Cu9NiPt2 in P4/mmm, +2.4% shear strain between [001] and [100] by DFT (PBEsol) -> nearest-neighbor distance averaged over all atoms 2.508 angstrom, minimum first-shell coordination distance d_min of Pt 2.560 angstrom, largest Pt–ligand distance in the first coordination shell 2.625 angstrom
TiBO3 in R-3c, on the lattice of LuBO3 by DFT (PBEsol) -> nearest-neighbor distance averaged over all atoms 1.574 angstrom, mean distance d_avg of the 6 nearest atoms from the Ti site 2.213 angstrom
S3SeSnTi in P3m1, -4.5% biaxial strain in the (0001) plane, other dimensions held by PBE+D3(BJ) -> nearest-neighbor distance averaged over all atoms 2.474 angstrom, minimum first-shell coordination distance d_min of Se 2.547 angstrom, largest Se–ligand distance in the first coordination shell 2.547 angstrom
Ba2ZrTiO6 in P4mm, on the lattice of Pb2ZrTiO6 by DFT (PBE) -> nearest-neighbor distance averaged over all atoms 2.128 angstrom, mean distance d_avg of the 4 nearest atoms from the Ba site 2.787 angstrom
WSSe, sheet, +0.75% biaxial strain in its plane by DFT (PBEsol) -> nearest-neighbor distance averaged over all atoms 2.448 angstrom, thickness t measured between outermost atomic centres 3.225 angstrom, minimum first-shell coordination distance d_min of S 2.410 angstrom, largest S–ligand distance in the first coordination shell 2.410 angstrom
Hg3SeTe2 in P3m1, on the lattice of Cd3SeTe2 by DFT (PBE) -> nearest-neighbor distance averaged over all atoms 2.776 angstrom, mean distance d_avg of the 4 nearest atoms from the Hg site 2.808 angstrom
Ti3Ni3Al2 in Pm, +2% biaxial strain in the (001) plane, other dimensions held by DFT (PBEsol) -> nearest-neighbor distance averaged over all atoms 2.541 angstrom, minimum first-shell coordination distance d_min of Al 2.514 angstrom, largest Al–ligand distance in the first coordination shell 3.088 angstrom
rutile hafnia, +1.6% biaxial strain in the (001) plane, other dimensions held by DFT (PBEsol) -> nearest-neighbor distance averaged over all atoms 2.090 angstrom, minimum first-shell coordination distance d_min of O 2.090 angstrom, largest O–ligand distance in the first coordination shell 2.110 angstrom
Cu5Pd4Sn3 in P3m1, on the lattice of Ni4Cu5Sn3 by DFT (PBEsol) -> nearest-neighbor distance averaged over all atoms 2.546 angstrom, mean distance between the Pd site and its first-shell neighbors 2.639 angstrom
Cd3S3Se2Zn2 in Cm, +2.25% shear strain between [001] and [010] by DFT (PBEsol) -> nearest-neighbor distance averaged over all atoms 2.407 angstrom, minimum first-shell coordination distance d_min of Se 2.434 angstrom, largest Se–ligand distance in the first coordination shell 2.627 angstrom
CdO4Sn3, 2D slab, +1% uniaxial strain in its plane, at right angles to a shortest lattice vector by DFT (PBEsol) -> nearest-neighbor distance averaged over all atoms 2.210 angstrom, thickness t measured between outermost atomic centres 2.240 angstrom, minimum first-shell coordination distance d_min of Cd 2.190 angstrom, largest Cd–ligand distance in the first coordination shell 2.190 angstrom, in-plane lateral strain -0.003 %
nickel dioxide, 2D slab, -1.5% biaxial strain in its plane by DFT (PBEsol) -> nearest-neighbor distance averaged over all atoms 1.850 angstrom, thickness t measured between outermost atomic centres 1.911 angstrom, minimum first-shell coordination distance d_min of Ni 1.850 angstrom, largest Ni–ligand distance in the first coordination shell 1.850 angstrom